First-principles data

water-induced Si–N bond scission in aqueous Si(NH₂)₃-NHSi(CH₃)₃ (a molecular model of SiCN), microsolvated by 3 additional waters, in pure water, associative channel by PBE0-D3(BJ)/SMD//B3LYP-D4 (remark: this method missed its lab check) → free energy of adduct intermediate IM3 with respect to the isolated reactants at 25 °C 4.6 kJ mol⁻¹, Gibbs free energy of the fourth transition state (Si-N bond cleavage) relative to the separated reactants at 25 °C 12.1 kJ mol⁻¹, product-complex free energy at 25 °C, referenced to the free reactants -41.0 kJ mol⁻¹
aqueous-phase Si-O bond scission by HF in the SiGe oxide model cluster SiF₃-OGe(OH)₃, 3 additional explicit water molecules, 1 M etchant, associative mechanism by PBE0-D3(BJ)/SMD//B3LYP-D4 (remark: this method missed its lab check) → free energy of adduct intermediate IM3 with respect to the isolated reactants at 25 °C 8.5 kJ mol⁻¹, relative Gibbs energy of intermediate 4 (adduct, 25 °C, separated reactants taken as zero) 22.4 kJ mol⁻¹, ΔG of TS5 (Si–O cleavage) vs. separated reactants at 25 °C 26.0 kJ mol⁻¹, product-complex free energy at 25 °C, referenced to the free reactants 1.5 kJ mol⁻¹
the aqueous cleavage of the Ge-O bond of Ge(OH)F2-OGe(OH)3 (a cluster model of GeO2) by H3PO4, 3 further explicit waters, etchant at 1 mol/L, associative path by PBE0-D3(BJ)/SMD//B3LYP-D4 (remark: this method missed its lab check) → free energy of adduct intermediate IM3 with respect to the isolated reactants at 25 °C -2.2 kJ mol⁻¹, relative Gibbs energy of intermediate 4 (adduct, 25 °C, separated reactants taken as zero) 6.9 kJ mol⁻¹, ΔG of TS5 (Ge–O cleavage) vs. separated reactants at 25 °C 9.1 kJ mol⁻¹, product-complex free energy at 25 °C, referenced to the free reactants -4.1 kJ mol⁻¹
Si-N cleavage reaction in the SiN_x wet etch by aqueous H₃PO₄ (model cluster Si(NH₂)₃-N(SiH₃)₂), 3 additional explicit water molecules, 1 M etchant, associative mechanism by PBE0-D3(BJ)/SMD//B3LYP-D4 (remark: this method missed its lab check) → free energy of adduct intermediate IM3 with respect to the isolated reactants at 25 °C -37.4 kJ mol⁻¹, Gibbs energy of the fourth transition state relative to the separated reactants (Si-O forms and H transfer, 25 °C) -15.5 kJ/mol, relative Gibbs energy of intermediate 4 (adduct, 25 °C, separated reactants taken as zero) -101.1 kJ mol⁻¹, free energy of TS5 (2 H transfers) relative to isolated reactants at 25 °C -37.1 kJ mol⁻¹, Gibbs energy change from the separated reactants to the fifth intermediate (adduct) at 25 °C -48.5 kJ mol⁻¹, G(TS6, Si-N breaking) − G(separated reactants) at 25 °C -38.5 kJ mol⁻¹
rupture of the Ga–O linkage of Ga(OH)₂(H₂O)-OGa(OH)₂(H₂O) (a molecular model of Ga₂O₃) in water on attack by HO₂⁻ (whose O–O linkage stays intact), extra explicit waters: 3, etchant: 1 M, path: new group binds to the metal first by LC-ωPBE-D3(BJ)/SMD//B3LYP-D4 (remark: this method missed its lab check; includes the metal's uptake of water; the metal may hold too few waters; forms with a further bridge, which can be much lower, were left out) → G_rel of intermediate 3 (bond intact, new non-H2O ligand on metal, zero at separated reactants, 25 °C) -47.2 kJ mol⁻¹, Gibbs free energy of the fourth transition state (Ga-O bond cleavage) relative to the separated reactants at 25 °C -11.3 kJ mol⁻¹, product-complex free energy at 25 °C, referenced to the free reactants -28.0 kJ mol⁻¹
Si–O scission by HF₂⁻(aq) in SiF₃-OPO(OH)₂ (PSG cluster model), 3 additional explicit water molecules, 1 M etchant, associative mechanism by r²SCAN-D4/SMD//B3LYP-D4 (remark: this method missed its lab check) → free energy of adduct intermediate IM3 with respect to the isolated reactants at 25 °C -91.9 kJ mol⁻¹, ΔG(separated reactants → TS4) at 25 °C (H transfer with Si–O bond breaking) -60.0 kJ mol⁻¹, relative Gibbs energy of intermediate 4 (adduct, 25 °C, separated reactants taken as zero) -83.8 kJ mol⁻¹, Gibbs energy of the fifth transition state relative to the separated reactants (Si-F forms and H transfer, 25 °C) -56.1 kJ/mol, Gibbs energy change from the separated reactants to the fifth intermediate (adduct) at 25 °C -113.2 kJ mol⁻¹, G(TS6, Si-O breaking) − G(separated reactants) at 25 °C -85.6 kJ mol⁻¹
neutral aqueous hydrolysis of the Si–O linkage in a SiF₃-OSi(NH₂)₃ cluster representing silicon oxynitride, microsolvated by 3 additional waters, in pure water, associative channel by ωB97M-V/C-PCM//B3LYP-D4 (remark: this method missed its lab check) → free energy of adduct intermediate IM3 with respect to the isolated reactants at 25 °C 26.9 kJ mol⁻¹, Gibbs free energy of the fourth transition state (Si-O bond cleavage) relative to the separated reactants at 25 °C 29.4 kJ mol⁻¹, product-complex free energy at 25 °C, referenced to the free reactants -19.8 kJ mol⁻¹
aqueous-phase silicon–nitrogen bond scission by F⁻ in silicon oxynitride modeled as the Si(OSiH₃)₂(NH₂)-NHSiH₃ cluster, 3 additional explicit water molecules, 1 M etchant, associative mechanism by ωB97M-V/SMD//B3LYP-D4 (remark: this method missed its lab check) → free energy of adduct intermediate IM3 with respect to the isolated reactants at 25 °C 23.3 kJ mol⁻¹, relative Gibbs energy of intermediate 4 (adduct, 25 °C, separated reactants taken as zero) 47.8 kJ mol⁻¹, Gibbs energy change from the separated reactants to the fifth intermediate (adduct) at 25 °C 58.0 kJ mol⁻¹, G(TS6, Si-N breaking) − G(separated reactants) at 25 °C 58.4 kJ mol⁻¹, product-complex free energy at 25 °C, referenced to the free reactants 6.7 kJ mol⁻¹